crystal; symmetry; case; functional; remark; result
the reaction SiOC(CH3)(CHC(CH3)(O))* → acac* + Si* on Si-terminated PtSi(011) (axes b < a < c); -; acac: acetylacetonate; r2SCAN+rVV10//rev-vdW-DF2; "the same calculation in rev-vdW-DF2 missed its lab check; the barrier may be too low, as DFT didn't follow the whole path; a much lower path may exist"; energy barrier for the surface reaction from the adsorbed initial state 1.44 eV
pentatungsten trisilicide; I4/mcm, no. 140; silicon-site vacancy (V_Si); r2SCAN meta-GGA; "this method missed its lab check on diffusion in compounds; a lower path may exist"; "basal-plane migration energy 5.83 eV; Ea for diffusion in the a–b plane, formation energy included, stoichiometric material at 300 °C 6.57 eV"
Sc-doped polar orthorhombic HfO2 (Pca2₁) with Sc on 6.25% of cation sites and charge-compensating vacancies on 1.56% of O sites; -; (111) film, +3% biaxial strain, one Hf30Sc2O63 SQS; r2SCAN meta-GGA; not checked against measurements; "a 5.315 Å; lattice parameter b 5.094 Å; unit-cell edge c 5.116 Å"
electron-impact cracking of NbOCl2 gas to NbCl2⁺ + O + 2e⁻; -; -; PBE0-D3(BJ)//ωB97X-D3(BJ); not checked against measurements; 0 K thermochemical threshold energy 15.16 eV